Calculated properties

* Cu5Si2 in Cmcm: r2SCAN+rVV10 volume 12.3 Å³/atom
* SrPbGeO4 in P2_12_12_1: hybrid DFT (HSE06) ΔHf -2.01 eV per atom
* DyTiSbO6(2-1-12) in P312: DFT (r2SCAN) surface energy γ 1.16 J m-2
* ordered ZnSe0.8S0.2(11-20) in R3m: r2SCAN+rVV10 ionisation energy 6.01 eV
* β-VO(SO4) in Pnma: r2SCAN+U net magnetization 0.00 Bohr magnetons per atom
* Tl3Cu3Ta2S8 in C2: r2SCAN+rVV10 ΔHf -0.76 eV per atom
* Tl2HgSnTe4 in I-42m: r2SCAN+rVV10 elastic shear modulus 15 GPa, tensile modulus 37 GPa
* PbY2Te4(100) in C2/m: r2SCAN+rVV10 (remark: may be polar) surface energy γ 0.61 J m-2